PBE gives TiCo2Al [No. 123] (-1% (001) biaxial strain) a volume per atom of 12.4 Å^3/atom.